Relaxed structures from a DFT study of interstitial Cl inside the layer in free-standing monolayer ZrNCl (β)

They can include metastable forms and reference structures, such as a clean host or a free molecule. Learned potentials proposed many of the starting structures, and made any amorphous part.

A slab (Cl55N54Zr54, net moment 1 μB), relaxed in r2SCAN+rVV10:
163
Lattice="16.2167 9.3627 0 -16.2167 9.3627 0 0 0 22" pbc="T T F"
Cl 3.646 2.109 7.565
Cl -0.028 2.224 7.597
Cl 1.891 17.626 7.626
Cl 1.794 5.213 7.735
Cl 5.412 5.214 7.713
Cl 9.04 5.218 7.718
Cl -7.167 8.3 7.734
Cl -3.573 8.3 7.741
Cl 0.007 8.324 7.74
Cl 3.598 8.34 7.73
Cl 7.204 8.346 7.726
Cl 14.314 8.273 7.719
Cl -8.981 11.438 7.72
Cl -5.372 11.436 7.729
Cl -1.774 11.462 7.744
Cl 5.385 11.485 7.747
Cl 9.013 11.458 7.745
Cl -9.021 5.217 7.756
Cl -5.385 5.179 7.757
Cl -1.82 5.176 7.757
Cl -10.787 8.341 7.762
Cl 10.813 8.336 7.755
Cl 12.63 11.424 7.768
Cl 1.801 11.488 7.758
Cl -3.585 14.571 7.757
Cl 0.007 14.618 7.781
Cl 3.57 14.622 7.8
Zr 1.764 1.099 9.173
Zr 3.607 4.128 9.522
Zr -0.046 4.181 9.55
Zr 7.261 4.194 9.513
Zr 1.809 7.284 9.532
Zr 5.401 7.294 9.518
Zr 9.009 7.297 9.538
Zr -7.158 10.389 9.534
Zr -3.576 10.4 9.539
Zr 0.014 10.418 9.549
Zr 3.594 10.432 9.546
Zr 7.196 10.42 9.54
Zr -10.754 10.46 9.498
Zr -5.389 13.523 9.541
Zr -3.588 4.126 9.582
Zr -7.206 4.161 9.553
Zr -12.621 7.292 9.601
Zr -8.988 7.289 9.559
Zr -5.382 7.262 9.55
Zr -1.799 7.284 9.55
Zr 12.604 7.28 9.571
Zr 14.442 10.348 9.554
Zr 10.802 10.409 9.557
Zr -1.791 13.532 9.559
Zr 5.396 13.544 9.567
Zr 1.786 13.585 9.596
Zr -0.03 16.739 9.561
N 0.036 0.059 9.673
N -5.398 3.126 10.015
N 1.708 3.158 9.984
N 5.485 3.185 9.96
N -7.189 6.233 10.003
N -3.586 6.208 10.016
N 3.611 6.217 9.966
N 10.81 6.247 10.004
N -10.821 6.262 10.024
N 0.001 6.256 10.003
N 7.206 6.265 9.977
N -5.357 9.341 9.992
N -12.622 9.363 10.009
N -8.936 9.356 9.992
N -1.777 9.361 9.997
N 1.806 9.37 9.991
N 5.394 9.382 9.983
N 8.995 9.371 9.994
N 12.602 9.359 10.044
N -7.181 12.476 9.982
N -3.594 12.482 9.996
N 0.021 12.507 10.018
N 3.578 12.521 10.021
N 7.196 12.501 10.005
N -1.796 15.619 10.045
N -1.782 3.033 10.064
N 1.749 15.706 10.081
N -12.718 10.708 10.428
N -3.584 4.125 11.746
N -7.205 4.161 11.723
N 3.612 4.176 11.674
N -8.991 7.26 11.725
N -5.378 7.26 11.72
N -1.799 7.297 11.72
N 1.809 7.286 11.7
N 5.406 7.294 11.685
N 8.998 7.295 11.705
N -10.611 10.373 11.734
N -7.128 10.413 11.707
N -3.582 10.396 11.711
N 0.021 10.414 11.716
N 3.598 10.437 11.712
N 7.183 10.412 11.709
N 10.778 10.404 11.721
N -8.982 13.537 11.698
N -5.39 13.516 11.71
N -1.803 13.512 11.722
N 5.407 13.53 11.732
N -0.016 4.183 11.754
N -12.594 7.308 11.776
N 12.58 7.267 11.767
Cl -14.79 10.148 11.841
N 1.787 13.594 11.754
N 14.464 10.265 11.872
N -0.1 16.786 11.871
Zr 1.813 3.277 12.123
Zr 3.622 6.269 12.13
Zr 7.208 6.252 12.145
Zr -10.756 12.483 12.102
Zr -1.8 3.076 12.209
Zr -10.794 6.236 12.191
Zr -7.186 6.23 12.172
Zr -3.584 6.226 12.177
Zr 10.778 6.227 12.172
Zr -0.007 6.275 12.168
Zr -8.877 9.337 12.174
Zr -5.358 9.346 12.164
Zr 12.527 9.344 12.176
Zr -12.37 9.389 12.209
Zr -1.782 9.374 12.167
Zr 1.815 9.373 12.157
Zr 5.391 9.378 12.151
Zr 8.973 9.369 12.162
Zr -7.182 12.485 12.154
Zr -3.601 12.465 12.166
Zr 0.007 12.491 12.182
Zr 3.594 12.515 12.182
Zr 7.205 12.486 12.172
Zr 10.8 12.48 12.182
Zr -1.857 15.556 12.175
Zr 1.78 15.675 12.228
Zr 15.74 9.105 12.995
Cl 3.566 2.067 13.89
Cl 5.396 5.182 13.93
Cl -8.999 5.199 13.99
Cl -5.395 5.188 13.982
Cl -1.795 5.203 13.99
Cl 1.835 5.21 13.956
Cl 9.002 5.204 13.97
Cl -10.753 8.341 14.017
Cl -7.152 8.309 13.994
Cl -3.578 8.319 13.979
Cl 0.021 8.326 13.974
Cl 3.609 8.324 13.96
Cl 7.18 8.32 13.961
Cl 10.736 8.325 13.982
Cl -5.379 11.437 13.974
Cl -1.788 11.439 13.981
Cl 5.397 11.448 13.974
Cl 8.989 11.441 13.982
Cl 12.578 11.42 14.003
Cl -8.963 11.463 13.969
Cl 1.805 11.457 13.977
Cl -3.632 14.512 13.983
Cl -0.035 14.567 14.001
Cl 3.606 14.577 14.002
Cl -0.055 2.148 14.172
Cl 1.798 17.613 14.216
Cl 14.048 8.126 14.435

A slab (Cl55N54Zr54, charge +1), relaxed in r2SCAN+rVV10:
163
Lattice="16.2167 9.3627 0 -16.2167 9.3627 0 0 0 22" pbc="T T F"
Cl 3.646 2.107 7.575
Cl -0.034 2.224 7.611
Cl 1.89 17.621 7.64
Cl 1.792 5.212 7.747
Cl 5.413 5.215 7.724
Cl 9.044 5.221 7.73
Cl -7.168 8.299 7.748
Cl 3.597 8.341 7.743
Cl 7.205 8.347 7.737
Cl 14.313 8.273 7.729
Cl -8.981 11.439 7.732
Cl -5.37 11.436 7.74
Cl -9.023 5.217 7.769
Cl -5.385 5.178 7.769
Cl -1.823 5.172 7.773
Cl -10.79 8.34 7.775
Cl -3.574 8.298 7.753
Cl 0.005 8.322 7.751
Cl 10.815 8.337 7.765
Cl 12.628 11.426 7.776
Cl -1.774 11.461 7.757
Cl 1.8 11.489 7.77
Cl 5.384 11.485 7.759
Cl 9.013 11.458 7.758
Cl -3.584 14.572 7.768
Cl 0.007 14.616 7.79
Cl 3.566 14.622 7.815
Zr 1.766 1.1 9.173
Zr 3.609 4.129 9.523
Zr 7.261 4.194 9.514
Zr 1.807 7.282 9.534
Zr 5.403 7.293 9.518
Zr 9.011 7.3 9.537
Zr 14.444 10.347 9.548
Zr -7.158 10.391 9.536
Zr -3.579 10.398 9.54
Zr 0.015 10.415 9.549
Zr 3.593 10.433 9.548
Zr 7.193 10.42 9.541
Zr -10.755 10.462 9.502
Zr -5.386 13.523 9.541
Zr -3.59 4.125 9.585
Zr -7.208 4.165 9.555
Zr -0.045 4.177 9.555
Zr -12.623 7.293 9.606
Zr -8.991 7.29 9.561
Zr -5.383 7.26 9.553
Zr -1.8 7.283 9.553
Zr 12.605 7.281 9.571
Zr 10.802 10.409 9.556
Zr -1.79 13.532 9.558
Zr 5.396 13.544 9.57
Zr 1.783 13.584 9.599
Zr -0.029 16.74 9.556
N 0.035 0.058 9.676
N -5.4 3.122 10.025
N 1.71 3.16 9.992
N 5.486 3.187 9.968
N -7.191 6.236 10.013
N -3.584 6.205 10.027
N 3.609 6.222 9.974
N 10.812 6.247 10.013
N -10.826 6.26 10.035
N -0.003 6.251 10.014
N 7.211 6.267 9.984
N -5.36 9.338 10.001
N -12.62 9.363 10.02
N -8.933 9.355 10.001
N -1.778 9.363 10.007
N 1.808 9.368 10
N 5.391 9.38 9.992
N 8.995 9.376 10.003
N -7.178 12.481 9.99
N -3.588 12.48 10.005
N 0.016 12.504 10.028
N 3.576 12.524 10.031
N 7.199 12.499 10.014
N -1.787 3.027 10.078
N 12.607 9.362 10.052
N -1.794 15.622 10.053
N 1.742 15.705 10.094
N -12.72 10.708 10.434
N 3.611 4.175 11.677
N -8.989 7.261 11.729
N -5.382 7.264 11.724
N -1.802 7.29 11.725
N 1.813 7.287 11.703
N 5.405 7.298 11.688
N 9.002 7.289 11.707
N -10.613 10.376 11.74
N -7.128 10.411 11.711
N -3.577 10.399 11.714
N 0.015 10.416 11.72
N 3.597 10.43 11.715
N 7.189 10.413 11.711
N 10.773 10.41 11.724
N -8.975 13.54 11.699
N -5.392 13.525 11.711
N -1.802 13.505 11.725
N 5.402 13.531 11.736
N 9.01 13.518 11.726
N -3.574 4.121 11.751
N -0.021 4.184 11.759
N -12.598 7.301 11.782
N 12.595 7.275 11.767
Cl -14.789 10.149 11.842
N 1.79 13.599 11.758
N 14.466 10.236 11.89
N -0.12 16.805 11.887
Zr 1.818 3.277 12.131
Zr 3.623 6.27 12.138
Zr -10.754 12.486 12.11
Zr -1.797 3.072 12.223
Zr -10.794 6.236 12.202
Zr -7.187 6.229 12.182
Zr -3.588 6.226 12.188
Zr 10.783 6.23 12.181
Zr -0.007 6.276 12.178
Zr 7.206 6.253 12.153
Zr -8.878 9.338 12.183
Zr -5.357 9.348 12.174
Zr 12.518 9.346 12.185
Zr -12.369 9.391 12.218
Zr -1.784 9.37 12.177
Zr 1.812 9.373 12.167
Zr 5.393 9.379 12.16
Zr 8.971 9.366 12.172
Zr -7.181 12.484 12.163
Zr -3.605 12.465 12.175
Zr 0.01 12.489 12.193
Zr 3.593 12.511 12.192
Zr 7.201 12.487 12.183
Zr 10.8 12.485 12.193
Zr -1.857 15.548 12.185
Zr 1.778 15.677 12.24
Zr 15.752 9.11 13.028
Cl 3.565 2.07 13.889
Cl 5.398 5.183 13.929
Cl -8.999 5.197 13.99
Cl -5.394 5.187 13.984
Cl -1.797 5.2 13.989
Cl 1.836 5.211 13.955
Cl 9.007 5.207 13.967
Cl -10.753 8.341 14.017
Cl -7.15 8.309 13.993
Cl -3.579 8.319 13.979
Cl 0.02 8.327 13.974
Cl 3.609 8.325 13.958
Cl 7.183 8.32 13.961
Cl 10.739 8.324 13.981
Cl -5.378 11.44 13.974
Cl -1.789 11.44 13.979
Cl 5.397 11.447 13.975
Cl 8.99 11.44 13.98
Cl 12.58 11.417 14
Cl -8.963 11.467 13.967
Cl 1.804 11.457 13.978
Cl -3.63 14.515 13.982
Cl -0.036 14.569 13.999
Cl 3.602 14.575 14.001
Cl -0.045 2.155 14.176
Cl 1.807 17.616 14.22
Cl 14.046 8.12 14.425

A slab (Cl55N54Zr54, net moment 1 μB), relaxed in HSE06:
163
Lattice="16.2183 9.3637 0 -16.2183 9.3637 0 0 0 22" pbc="T T F"
Cl 0.353 2.655 7.645
Cl -13.744 8.34 7.646
Cl 13.668 7.891 7.683
Cl 3.855 2.226 7.874
Cl 1.905 5.36 8.049
Cl -10.625 8.334 8.049
Cl -8.99 5.191 8.07
Cl -5.394 5.181 8.071
Cl -1.815 5.223 8.053
Cl 8.994 5.193 8.097
Cl 5.446 5.255 8.071
Cl -7.162 8.312 8.082
Cl -3.598 8.317 8.083
Cl 0.001 8.347 8.07
Cl 7.176 8.338 8.103
Cl 10.614 8.337 8.111
Cl 3.617 8.369 8.082
Cl -5.41 11.41 8.103
Cl -1.811 11.431 8.086
Cl 8.994 11.443 8.086
Cl 12.645 11.393 8.083
Cl -8.945 11.453 8.071
Cl 1.79 11.466 8.071
Cl 5.404 11.453 8.083
Cl -3.692 14.388 8.111
Cl 3.616 14.544 8.053
Cl -0.03 14.619 8.082
Cl 16.032 9.256 8.287
Zr 1.91 1.103 9.255
Zr 0.039 4.158 9.771
Zr 3.641 4.197 9.826
Zr -12.598 7.319 9.771
Zr 12.571 7.258 9.833
Zr -10.763 10.418 9.826
Zr -3.588 4.137 9.851
Zr 7.226 4.172 9.882
Zr -8.983 7.283 9.86
Zr -5.391 7.266 9.881
Zr -1.791 7.274 9.865
Zr 1.816 7.306 9.86
Zr 5.409 7.306 9.893
Zr 8.985 7.285 9.907
Zr 14.362 10.347 9.926
Zr -7.186 10.395 9.894
Zr -3.604 10.382 9.9
Zr -0.004 10.412 9.877
Zr 3.597 10.426 9.881
Zr 7.189 10.415 9.901
Zr 10.772 10.393 9.881
Zr -5.417 13.502 9.907
Zr -1.832 13.496 9.881
Zr 5.404 13.54 9.865
Zr 9.015 13.518 9.877
Zr 1.789 13.552 9.85
Zr -0.076 16.629 9.926
N 1.869 3.073 10.189
N -12.623 9.446 10.189
N -1.762 3.072 10.258
N 5.427 3.133 10.294
N -7.193 6.23 10.323
N -3.59 6.22 10.315
N 0.02 6.229 10.284
N 10.779 6.224 10.342
N -10.814 6.266 10.284
N 3.619 6.267 10.325
N -5.398 9.34 10.349
N -8.981 9.365 10.325
N -1.793 9.352 10.332
N 1.799 9.384 10.323
N 5.39 9.383 10.349
N 12.574 9.362 10.32
N -0.005 12.499 10.317
N 3.592 12.508 10.315
N 7.202 12.498 10.333
N 10.822 12.474 10.317
N -1.824 15.573 10.32
N 1.779 15.666 10.258
N 7.194 6.245 10.352
N 8.967 9.373 10.367
N -3.618 12.443 10.366
N -7.213 12.472 10.352
N 0.732 0.423 10.785
N 1.587 0.917 11.891
N 0.042 4.131 11.944
N -12.62 7.334 11.944
N -3.568 4.127 11.996
N 3.59 4.157 11.972
N 7.199 4.156 12.039
N -9.003 7.277 12.014
N -5.388 7.255 12.035
N -1.781 7.261 12.014
N 1.8 7.292 12.013
N 12.582 7.264 12.047
N -10.824 10.394 11.972
N -0.003 10.419 12.029
N 3.589 10.434 12.034
N 10.792 10.395 12.038
N 14.4 10.369 12.032
N -1.82 13.513 12.038
N 9.021 13.516 12.03
N 1.79 13.574 11.996
N 5.398 13.554 12.014
N -0.039 16.65 12.032
N 5.399 7.297 12.052
N 8.991 7.286 12.062
N -7.2 10.391 12.052
N -3.599 10.371 12.058
N 7.182 10.425 12.058
N -5.413 13.507 12.062
Zr 1.788 3.099 12.328
Zr -12.641 9.363 12.328
Zr -1.776 3.104 12.421
Zr 5.395 3.115 12.43
Zr 0.021 6.224 12.433
Zr -10.818 6.27 12.434
Zr 1.8 15.638 12.421
Zr -7.199 6.23 12.473
Zr -3.582 6.217 12.459
Zr 3.596 6.244 12.463
Zr 7.192 6.241 12.497
Zr 10.79 6.23 12.493
Zr -5.4 9.337 12.496
Zr -1.791 9.348 12.481
Zr 12.572 9.332 12.477
Zr -9.013 9.356 12.463
Zr 1.796 9.378 12.472
Zr 5.386 9.382 12.495
Zr 8.981 9.369 12.503
Zr -7.217 12.471 12.497
Zr -3.614 12.457 12.503
Zr -0.006 12.501 12.467
Zr 3.593 12.518 12.458
Zr 7.2 12.503 12.481
Zr 10.823 12.472 12.467
Zr -1.851 15.586 12.477
Zr 16.112 9.302 12.683
Cl 3.452 1.993 14.124
Cl -1.755 5.157 14.23
Cl 1.796 5.167 14.221
Cl -10.846 8.336 14.221
Cl 3.588 14.629 14.23
Cl -0.005 2.092 14.279
Cl -9.018 5.215 14.264
Cl -5.371 5.172 14.264
Cl 5.358 5.165 14.266
Cl 8.984 5.187 14.3
Cl -7.212 8.297 14.278
Cl -3.581 8.278 14.28
Cl 0.008 8.311 14.264
Cl 3.579 8.334 14.278
Cl 7.182 8.332 14.303
Cl 10.795 8.324 14.296
Cl -9.067 11.422 14.266
Cl -5.411 11.418 14.303
Cl -1.792 11.437 14.285
Cl 12.631 11.432 14.256
Cl 1.793 11.491 14.263
Cl 5.378 11.488 14.28
Cl 9.009 11.457 14.286
Cl -3.612 14.55 14.296
Cl -0.002 14.587 14.255
Cl 1.809 17.677 14.279
Cl 14.335 8.276 14.355

A slab (Cl55N54Zr54, charge +2, net moment 1 μB), relaxed in HSE06:
163
Lattice="16.2183 9.3637 0 -16.2183 9.3637 0 0 0 22" pbc="T T F"
Cl 3.632 2.145 7.597
Cl -0.066 2.262 7.602
Cl -14.315 8.269 7.662
Cl -9.023 5.213 7.816
Cl -5.394 5.18 7.822
Cl -1.829 5.178 7.826
Cl 1.783 5.21 7.804
Cl 5.409 5.199 7.791
Cl -7.179 8.303 7.805
Cl -3.584 8.303 7.808
Cl -0.002 8.325 7.804
Cl 3.593 8.33 7.798
Cl 7.201 8.333 7.795
Cl 10.808 8.331 7.821
Cl 14.301 8.269 7.781
Cl -10.809 8.353 7.815
Cl -8.978 11.433 7.785
Cl -5.378 11.439 7.798
Cl 12.623 11.423 7.826
Cl -1.781 11.466 7.81
Cl 1.795 11.486 7.819
Cl 5.384 11.473 7.806
Cl 9.011 11.45 7.81
Cl -7.186 14.576 7.794
Cl -3.59 14.573 7.824
Cl 0.008 14.628 7.843
Cl 3.565 14.609 7.842
Zr 1.632 1.123 9.106
Zr -10.687 10.45 9.538
Zr -3.604 4.133 9.623
Zr 3.598 4.133 9.563
Zr -0.051 4.194 9.599
Zr 7.25 4.19 9.574
Zr -8.985 7.277 9.605
Zr -5.388 7.264 9.598
Zr -1.809 7.292 9.595
Zr 1.8 7.286 9.578
Zr 5.399 7.286 9.567
Zr 9.006 7.292 9.587
Zr 12.596 7.278 9.612
Zr -7.143 10.397 9.585
Zr -3.58 10.403 9.587
Zr 0.009 10.415 9.591
Zr 3.59 10.423 9.588
Zr 7.191 10.406 9.584
Zr 10.787 10.405 9.599
Zr 14.4 10.356 9.592
Zr -5.392 13.525 9.591
Zr -1.797 13.531 9.601
Zr 5.403 13.517 9.601
Zr 9.008 13.521 9.597
Zr 1.779 13.567 9.633
Zr 3.608 16.602 9.6
Zr -0.038 16.729 9.6
N 0.003 0.068 9.694
N 1.697 3.135 10.032
N 3.601 6.212 10.018
N 7.206 6.257 10.034
N -5.363 9.343 10.046
N -8.926 9.355 10.049
N -1.785 9.369 10.047
N 1.802 9.368 10.039
N 5.387 9.371 10.033
N 8.991 9.367 10.046
N -10.75 12.518 10.025
N -7.188 12.482 10.039
N -3.594 12.485 10.049
N 7.203 12.486 10.049
N -1.793 3.037 10.107
N -7.199 6.234 10.054
N -3.593 6.211 10.066
N 10.809 6.245 10.057
N -0.011 6.26 10.052
N -12.601 9.288 10.062
N 12.592 9.36 10.091
N 0.01 12.506 10.064
N 3.575 12.517 10.062
N 10.812 12.482 10.063
N -1.794 15.625 10.088
N 5.398 15.599 10.059
N 1.756 15.701 10.121
N -12.739 10.58 10.207
N 3.592 4.156 11.71
N 1.809 7.288 11.731
N 5.396 7.289 11.721
N 8.998 7.283 11.743
N -7.14 10.41 11.746
N -3.583 10.404 11.746
N 0.011 10.419 11.747
N 3.594 10.426 11.74
N 7.186 10.404 11.741
N -8.991 13.534 11.738
N -5.399 13.525 11.746
N -3.585 4.127 11.774
N -0.034 4.203 11.78
N -12.578 7.309 11.804
N -9 7.267 11.756
N -5.393 7.267 11.754
N -1.812 7.297 11.753
N 12.597 7.276 11.793
Cl -14.681 10.157 11.821
N -10.683 10.355 11.771
N 10.768 10.407 11.755
N -1.806 13.513 11.753
N 5.406 13.517 11.754
N 9.007 13.518 11.753
N 1.79 13.596 11.777
N 14.456 10.25 11.891
N -0.105 16.799 11.881
Zr -1.815 3.09 12.236
Zr 1.781 3.302 12.17
Zr -7.19 6.226 12.206
Zr -3.597 6.232 12.212
Zr 10.782 6.229 12.21
Zr -0.018 6.293 12.203
Zr 3.615 6.268 12.164
Zr 7.202 6.251 12.186
Zr -8.885 9.346 12.203
Zr 12.51 9.345 12.212
Zr -5.36 9.351 12.204
Zr -1.79 9.377 12.203
Zr 1.807 9.374 12.19
Zr 5.388 9.372 12.186
Zr 8.968 9.36 12.201
Zr -10.767 12.491 12.154
Zr -7.184 12.488 12.195
Zr -3.608 12.469 12.203
Zr 0.004 12.489 12.213
Zr 3.592 12.5 12.208
Zr 7.205 12.473 12.204
Zr 10.794 12.483 12.215
Zr -1.859 15.551 12.207
Zr 5.439 15.567 12.211
Zr 1.778 15.659 12.25
Zr -12.322 9.299 12.359
Zr 15.781 9.137 12.957
Cl 5.383 5.173 13.95
Cl -12.653 11.413 13.923
Cl -5.402 5.187 13.996
Cl -1.804 5.199 14.001
Cl 1.823 5.219 13.978
Cl 9.001 5.202 13.987
Cl -7.172 8.312 14.003
Cl -3.589 8.321 13.996
Cl 0.013 8.332 13.99
Cl 3.603 8.324 13.972
Cl 7.178 8.315 13.979
Cl 10.752 8.323 14.001
Cl -5.386 11.442 13.993
Cl -1.79 11.449 13.994
Cl 5.393 11.447 13.986
Cl 8.988 11.439 13.995
Cl 12.592 11.419 14.008
Cl -8.987 11.452 13.979
Cl 1.803 11.466 13.988
Cl -3.624 14.529 14
Cl -0.025 14.588 14.002
Cl 3.606 14.588 13.998
Cl 7.211 14.558 13.999
Cl -0.007 2.149 14.138
Cl -10.746 8.312 14.084
Cl 1.831 17.623 14.205
Cl 14.118 8.156 14.403

A slab (Cl55N54Zr54, charge -1), relaxed in r2SCAN+rVV10:
163
Lattice="16.2167 9.3627 0 -16.2167 9.3627 0 0 0 22" pbc="T T F"
Cl 3.642 2.104 7.847
Cl -1.803 11.398 7.847
Cl 8.968 11.467 7.848
Cl -3.599 2.133 7.875
Cl -0.007 2.133 7.874
Cl -9.002 5.205 7.868
Cl -5.414 5.226 7.867
Cl -1.803 5.248 7.866
Cl 1.808 5.226 7.866
Cl 5.396 5.205 7.868
Cl 8.968 5.179 7.866
Cl -10.787 8.317 7.867
Cl -7.208 8.323 7.868
Cl -3.611 8.329 7.868
Cl 0.006 8.329 7.868
Cl 3.603 8.323 7.868
Cl 7.182 8.317 7.866
Cl 10.768 8.292 7.875
Cl 14.413 8.323 7.894
Cl -9.012 11.435 7.868
Cl -5.424 11.425 7.866
Cl 1.818 11.425 7.867
Cl 5.406 11.435 7.868
Cl -3.653 14.544 7.874
Cl 0.047 14.544 7.875
Cl 3.643 14.542 7.866
Cl 1.843 17.655 7.875
Zr -1.802 1.112 9.704
Zr 1.885 1.089 9.667
Zr -7.219 4.179 9.687
Zr -3.615 4.191 9.685
Zr 0.01 4.192 9.686
Zr 3.614 4.179 9.686
Zr 7.199 4.157 9.685
Zr 12.551 7.247 9.704
Zr -12.583 7.277 9.686
Zr -9.004 7.283 9.684
Zr -5.41 7.288 9.684
Zr -1.803 7.291 9.685
Zr 1.805 7.288 9.684
Zr 5.398 7.284 9.684
Zr 8.978 7.277 9.686
Zr -10.792 10.405 9.687
Zr -7.211 10.398 9.684
Zr -3.614 10.385 9.686
Zr 0.008 10.386 9.687
Zr 3.606 10.398 9.684
Zr 7.187 10.405 9.687
Zr 10.726 10.452 9.667
Zr -1.803 13.428 9.667
Zr -5.427 13.501 9.686
Zr 1.821 13.501 9.686
Zr 5.412 13.52 9.685
Zr 0.061 16.61 9.705
N 0.174 0.101 10.089
N 5.405 3.122 10.14
N -5.424 3.168 10.14
N -1.803 3.197 10.127
N 1.819 3.168 10.14
N -10.786 6.232 10.138
N 7.181 6.232 10.137
N 10.744 6.204 10.127
N -7.208 6.252 10.14
N -3.609 6.269 10.137
N 0.003 6.27 10.137
N 3.602 6.252 10.14
N -12.564 9.355 10.14
N -9.003 9.358 10.141
N -5.415 9.359 10.14
N -1.803 9.363 10.14
N 1.809 9.359 10.141
N 5.397 9.358 10.141
N 8.959 9.355 10.14
N 12.438 9.464 10.089
N -3.636 12.445 10.14
N 0.031 12.445 10.14
N -7.23 12.467 10.138
N 3.624 12.467 10.138
N 7.206 12.485 10.14
N -1.804 15.404 10.089
N 1.867 15.567 10.127
Cl 14.414 8.323 10.993
N 1.866 1.079 11.873
N -1.803 1.241 11.909
N -7.23 4.179 11.863
N -3.636 4.2 11.86
N 0.031 4.2 11.86
N 3.624 4.179 11.863
N 7.206 4.161 11.86
N 12.439 7.183 11.909
N -12.565 7.291 11.86
N -9.003 7.288 11.86
N -5.414 7.287 11.86
N -1.803 7.283 11.86
N 1.809 7.287 11.86
N 5.397 7.288 11.86
N 8.959 7.291 11.86
N -10.787 10.414 11.863
N -7.208 10.394 11.86
N -3.609 10.376 11.863
N 0.003 10.376 11.863
N 3.602 10.395 11.86
N 7.181 10.414 11.863
N 10.744 10.442 11.873
N -1.803 13.449 11.873
N -5.424 13.478 11.86
N 1.818 13.478 11.86
N 5.405 13.524 11.86
N 0.172 16.545 11.909
Zr 0.06 0.036 12.293
Zr -5.427 3.145 12.314
Zr 1.821 3.145 12.314
Zr 5.412 3.126 12.315
Zr -1.802 3.218 12.333
Zr -10.792 6.241 12.314
Zr -7.211 6.248 12.316
Zr 3.606 6.248 12.316
Zr 7.187 6.241 12.314
Zr 10.727 6.194 12.333
Zr -3.614 6.26 12.313
Zr 0.008 6.26 12.314
Zr -12.583 9.369 12.314
Zr -9.004 9.363 12.316
Zr -5.41 9.358 12.316
Zr -1.803 9.355 12.315
Zr 1.805 9.358 12.317
Zr 5.398 9.363 12.316
Zr 8.978 9.369 12.314
Zr 12.552 9.398 12.293
Zr -7.219 12.467 12.314
Zr -3.615 12.455 12.314
Zr 0.009 12.455 12.314
Zr 3.614 12.468 12.314
Zr 7.199 12.489 12.315
Zr -1.803 15.535 12.293
Zr 1.884 15.557 12.333
Cl 0.046 2.101 14.125
Cl 3.642 2.104 14.134
Cl -9.012 5.211 14.132
Cl -5.423 5.22 14.133
Cl 1.818 5.22 14.134
Cl 5.406 5.21 14.132
Cl -10.788 8.329 14.134
Cl -7.208 8.323 14.132
Cl -3.611 8.317 14.132
Cl 0.005 8.317 14.132
Cl 3.602 8.323 14.132
Cl 7.182 8.328 14.134
Cl 14.414 8.323 14.1
Cl -14.376 8.353 14.124
Cl 10.769 8.354 14.124
Cl -9.002 11.441 14.132
Cl -5.414 11.42 14.134
Cl -1.803 11.398 14.134
Cl 1.808 11.42 14.134
Cl 5.396 11.442 14.132
Cl 8.968 11.467 14.134
Cl 12.565 11.464 14.124
Cl -3.598 14.514 14.124
Cl -0.007 14.514 14.124
Cl -1.803 5.247 14.153
Cl 8.969 5.179 14.153
Cl 3.641 14.543 14.153
